{"formula": "gaseous CBr3⁺", "case": "singlet, cation of: tribromomethyl radical", "xc": "ωB97X-D3(BJ)", "Hirshfeld charge on the C atom [e]": 0.06, "Hirshfeld charge on each Br atom [e]": 0.31}
{"formula": "gaseous CBr2I2⁺", "case": "doublet, rearranged, cation of: dibromodiiodomethane", "xc": "ωB97X-D3(BJ)", "Hirshfeld charge on the C atom [e]": -0.07, "Hirshfeld charge on each Br atom [e]": 0.13, "Hirshfeld charge on each I atom [e]": 0.41, "Hirshfeld spin population on the C atom": 0.03, "Hirshfeld spin population on each Br atom": 0.00, "Hirshfeld spin population on each I atom": 0.49}
{"formula": "gaseous CH3Br⁺", "case": "doublet, cation of: bromomethane", "xc": "ωB97X-D3(BJ)", "Hirshfeld charge on the C atom [e]": 0.01, "least positive Hirshfeld charge on one H atom [e]": 0.11, "most positive Hirshfeld charge on one H atom [e]": 0.13, "Hirshfeld charge on the Br atom [e]": 0.64, "Hirshfeld spin population on the C atom": 0.05, "lowest Hirshfeld spin population on one H atom": 0.01}
{"formula": "gaseous CHF2I", "case": "name: difluoroiodomethane", "xc": "ωB97X-D3(BJ)", "Hirshfeld charge on the C atom [e]": 0.10, "Hirshfeld charge on the H atom [e]": 0.07, "Hirshfeld charge on each F atom [e]": -0.09, "Hirshfeld charge on the I atom [e]": 0.00}
{"formula": "gaseous CF2Br2⁻", "case": "doublet, anion of: dibromodifluoromethane", "xc": "ωB97X-D3(BJ)", "Hirshfeld charge on the C atom [e]": 0.03, "Hirshfeld charge on each F atom [e]": -0.11, "least positive Hirshfeld charge on one Br atom [e]": -0.56, "most positive Hirshfeld charge on one Br atom [e]": -0.25, "Hirshfeld spin population on the C atom": 0.41, "Hirshfeld spin population on each F atom": 0.03}
{"formula": "gaseous CFCl2Br", "case": "name: bromodichlorofluoromethane", "xc": "ωB97X-D3(BJ)", "Hirshfeld charge on the C atom [e]": 0.09, "Hirshfeld charge on the F atom [e]": -0.07, "Hirshfeld charge on each Cl atom [e]": -0.01, "Hirshfeld charge on the Br atom [e]": 0.00}
{"formula": "gaseous CHI⁻", "case": "doublet, anion of: iodomethylene", "xc": "ωB97X-D3(BJ)", "Hirshfeld charge on the C atom [e]": -0.52, "Hirshfeld charge on the H atom [e]": -0.05, "Hirshfeld charge on the I atom [e]": -0.43, "Hirshfeld spin population on the C atom": 0.84, "Hirshfeld spin population on the H atom": 0.06, "Hirshfeld spin population on the I atom": 0.10}
{"formula": "gaseous CFCl2I⁻", "case": "doublet, anion of: dichlorofluoroiodomethane", "xc": "ωB97X-D3(BJ)", "Hirshfeld charge on the C atom [e]": -0.04, "Hirshfeld charge on the F atom [e]": -0.12, "Hirshfeld charge on each Cl atom [e]": -0.13, "Hirshfeld charge on the I atom [e]": -0.58, "Hirshfeld spin population on the C atom": 0.42, "Hirshfeld spin population on the F atom": 0.04}